| Formula | Symmetry | System | Method | Remark | Result | expt. |
|---|---|---|---|---|---|---|
| Cd2GeI6 | R-3m | - | optB86b-vdW | - | E_f -0.5 eV per atom | - |
| 10^18.7 cm⁻³ Ga-doped 4H-SiC from growth at 2000 °C and anion share 1 | - | - | r²SCAN | - | log10 hole carrier concentration (cm-3) 17.81; log₁₀ of the concentration of compensating charges in cm⁻³ 13.13; supersaturation expressed as a chemical potential difference -0.856 eV | - |
| silver cadmium chromium oxide (AgCdCr2O8) | C2/m | - | r²SCAN+U | - | computed electronic band gap 0.7 eV | - |
| rhombohedral LaGaO3 | R-3c | - | r²SCAN | - | density ρ 7.23 g/cm3; signed distance to the hull of all other phases (positive above) -15 meV/atom; cohesive energy 6.02 eV per atom | LaGaO3 (perovskite, Pnma): density 7.208 g/cm³ (from unit-cell volume) |
| Hf-Tc-Os compound Hf2TcOs | Fm-3m | (111) slab | r²SCAN | - | surface energy 3.0 J m-2 | - |
| LaNi2Si2 | I4/mmm | (103) surface, no spin | r²SCAN | - | surface energy 1.4 J m-2 | - |
| calcium copper silicide (Ca3Cu2Si2) | R-3m | - | r²SCAN | - | density ρ 2.96 g/cm3; signed distance to the hull of all other phases (positive above) 6 meV/atom; cohesive energy 3.76 eV per atom; Fermi-level density of states 0.53 per eV per atom | - |
| Sr-La-Ga-Al compound SrLa3Ga4Al2 | Amm2 | - | r²SCAN | - | E_f -0.6 eV per atom | - |
| V-Rh-Ir compound V2RhIr | Amm2 | - | r²SCAN | the magnetic order is undecided | maximum magnetic moment on an individual atom 0.37 μB; magnetic polarization J 0.00 T; magnitude of the spin polarisation P at the Fermi energy 0.0 %; energy advantage of parallel spin alignment over the best alternative arrangement -2 meV per magnetic atom | - |
| Ce-Ir compound CeIr | Cmcm | (010) slab | r²SCAN+rVV10 | - | surface energy 1.2 J m-2 | - |
| CaY2CF4 | P-3m1 | - | r²SCAN | - | E_f -3.1 eV per atom | - |
| orthorhombic GeS | Pnma | - | r²SCAN+D4 | - | density ρ 4.09 g/cm3; signed distance to the hull of all other phases (positive above) 16 meV/atom | density 4.24 g/cm³ (orthorhombic) |
| barium ruthenium zinc phosphide (Ba2Ru3ZnP4) | P42/mcm | (001) slab | r²SCAN+rVV10 | - | workfunction 1.8 eV | - |
| barium nickel silicide (BaNi2Si2) | Cmcm | (001) slab, spin polarization neglected | r²SCAN+rVV10 | - | surface energy 1.0 J m-2 | - |
| Th-Os-Pb compound Th2Os2Pb | Cmmm | (010) slab | RPBE | on the Th side of (010), nearest to Os | RPBE activation energy for N2 dissociation from the gas phase 0.38 eV; RPBE activation energy for N2* dissociation 0.90 eV; RPBE energy of N2 fragments coadsorbed on neighboring sites -1.35 eV | - |
| SmRh6ZnAs3 | P-6m2 | - | r²SCAN | 4f levels left out | computed electronic band gap 0.0 eV | - |